Computed values

At the OFR2 level, tetragonal MgLi2SiTe4 [I-42m, no. 121] shows a calculated minimum direct band gap of 1.642 eV.
At the PET-OMAD-S+D3(BJ) (machine-learned potential) level, cubic TiRhAs [F-43m, no. 216] (remark: without LO-TO splitting) shows a maximum zone-center phonon frequency (no LO-TO splitting) of 260 cm⁻¹.
According to rVV10, trigonal ordered SnS0.5Se1.5 [P-3m1, no. 164] (at the lattice parameters of Pt2SSe3) (remark: without LO-TO splitting) has a maximum zone-center phonon frequency (no LO-TO splitting) of 284 cm⁻¹.
At the MACE-MPA-0 (machine-learned potential) level, orthorhombic YGe3 [Cmcm, no. 63] (+2.4% biaxial strain in (010), no Poisson relaxation) (remark: without LO-TO splitting) shows a maximum zone-center phonon frequency (no LO-TO splitting) of 185 cm⁻¹.
At the HSE06 level, triclinic Lu3CuO6 [P-1, no. 2] (uniaxial strain ε = +1% along [100]) shows a calculated minimum direct band gap of 2.463 eV, a strain energy per atom of 0.692 meV per atom and a longitudinal stress in uniaxial tension (+) or compression (−) of 1.785 GPa.
At the r2SCAN level, Pb3Sn2SeTe4 [I4mm] (at 6 GPa) shows a unit-cell edge length a of 4.371 Å, a unit-cell parameter c of 30.88 Å, a crystallographic density D_x of 8.155 g/cm3, a ⟨d_NN⟩ of 3.042 Å, a shortest center-to-vertex distance in the Pb coordination polyhedron of 3.013 Å and a d_max from Pb to its first coordination shell of 3.204 Å.
At the PBEsol level, tetragonal Sr2IrH5 [I4mm, no. 107] (uniaxial strain ε = +2.4% along [001]) shows a calculated minimum direct band gap of 0.666 eV.
At the PBEsol level, cubic V2MoRu [Fm-3m, no. 225] shows a ρ(300 K) of 15.7 uOhm cm.
At the r2SCAN level, trigonal Al3NP2 [P3m1, no. 156] shows a directional harmonic mean hole mass ⟨1/m_h*⟩⁻¹ of 0.397 m0.
At the RPA@r2SCAN level, hexagonal LiTaO2 [P63/mmc, no. 194] shows an E_form of -2.57 eV per atom.
At the r2SCAN level, tetragonal Pt8B3C [P422, no. 89] (at the lattice parameters of Fe8B3C) shows an electronic density of states near the Fermi level (within about 0.4 eV) of 0.341 states/eV per atom.
At the r2SCAN level, tetragonal ordered Ge0.5Si0.5 [I4/mmm, no. 139] shows a volume of 17.6 Å^3/atom.
According to rev-vdW-DF2, rhombohedral Bi2S2Se [R3m, no. 160] has an incompressibility of 35 GPa.
At the TPSSh level, CoAs2O6 [P-31m] (remark: not the ground state) shows a volume of 10.0 Å^3/atom.
According to r2SCAN, tetragonal SrRu2GeAs [I4mm, no. 107] (+3% biaxial strain parallel to (001)) has a perpendicular strain ε_⊥ along the (001) normal of -2.599 %.
At the HSE06 level, tetragonal NaAg5Po2F2 [I4/mmm, no. 139] shows an electronic density of states near the Fermi level (within about 0.4 eV) of 0.078 states/eV per atom.
According to vdW-DF2, KTlH2F4 [I422] (remark: without LO-TO splitting) has a maximum zone-center phonon frequency (no LO-TO splitting) of 1329 cm⁻¹.
According to r2SCAN, monoclinic TaWCu2 [Pm, no. 6] (remark: without LO-TO splitting) has a maximum zone-center phonon frequency (no LO-TO splitting) of 258 cm⁻¹.
According to optB88-vdW, Pt2SeS3 [P-3m1] (remark: doubtful: it includes the strain energy of another functional's geometry) has a mixing energy relative to PtS2 and PtSe2 in the P-3m1 structure of 3.127 meV per atom.
According to PET-OMAD-S (machine-learned potential), In4AlPBi4 [I-4m2] has an elastic tensor component C44 of 23.20 GPa, an isotropic Poisson ratio (VRH) of 0.318, a polycrystalline P-wave velocity of 3.074 km/s, a polycrystalline transverse sound velocity of 1.587 km/s and a Debye temperature from elastic constants of 163.5 K.
At the r2SCAN+D3(BJ) level, dolomite-type SrMgC2O6 (+1% biaxial strain parallel to (0001)) shows a static dielectric constant κ of 9.0.
At the r2SCAN level, monoclinic Mg4Hg2Se4TeS [Cm, no. 8] shows an E_form of -1.02 eV per atom.
According to PET-MAD-S 1.6 (machine-learned potential), orthorhombic ordered Hf0.5Zr0.5O2 [Cmmm, no. 65] (+1% biaxial strain parallel to (100)) has a volume of 12.9 Å^3/atom.
At the SevenNet-0 (machine-learned potential) level, rhombohedral AgNaSn2I6 [R3, no. 146] shows a volume of 40.6 Å^3/atom.
At the PET-OMAD-S (machine-learned potential) level, tetragonal CSi9 [I-4, no. 82] shows a Voigt–Reuss–Hill shear modulus of 65.30 GPa, a VRH Young's modulus of 162.2 GPa, an elastic tensor component C11 of 176.8 GPa, an elastic tensor component C12 of 63.72 GPa, an elastic tensor component C13 of 71.84 GPa and an elastic tensor component C33 of 173.8 GPa.
At the r2SCAN+D3(BJ) level, monoclinic CaCdH2O2F2 [Pm, no. 6] shows an average electron effective mass of 0.49 m0.
According to PBEsol+DMFT, tetragonal SrPdP [I41md, no. 109] (-1.5% axial strain along [100] at fixed cross-section) has a largest local d moment surviving at long times in the paramagnet of 0.028 μB, a maximum instantaneous local moment of a d shell of 0.669 μB and a m*/m_band of 1.016.
At the r2SCAN level, tetragonal Fe7Ga [I4/mmm, no. 139] (+1.5% biaxial strain parallel to (110)) shows a volume of 12.0 Å^3/atom.
At the PET-OMat-S (machine-learned potential) level, rhombohedral SrCdO2 [R-3m, no. 166] shows a lowest zone-center optical phonon frequency (negative if imaginary) of 90.45 cm⁻¹, a Tr(κ_L)/3 at 300 K of 4.374 W/(m·K), a phonon thermal conductivity perpendicular to the c-axis at 300 K of 4.661 W/(m·K), a κ_L along the c axis at 300 K of 3.800 W/(m·K) and a Tr(κ_L)/3 at 300 K with zero isotopic mass variance of 4.404 W/(m·K).
According to PET-OMAD-S (machine-learned potential), monoclinic ordered Pt3Si0.5Ge1.5 [C2/m, no. 12] has a volume of 15.6 Å^3/atom.
At the PET-OMAD-S+D3(BJ) (machine-learned potential) level, tetragonal B4NAs2Sb [I-42m, no. 121] (under 0.5 GPa) (remark: without LO-TO splitting) shows a maximum zone-center phonon frequency (no LO-TO splitting) of 887 cm⁻¹.
At the HSE06 level, rhombohedral ordered KBa0.5Sr0.5I3 [R3, no. 146] shows a calculated minimum direct band gap of 5.087 eV.